Within r2SCAN+rVV10, rhombohedral In$_2$LaCsCl$_6$ (R3) is found to have a shortest La–Cl distance of 2.77 Å, a shortest In–Cl distance of 2.92 Å and a shortest Cs–Cl distance of 3.33 Å.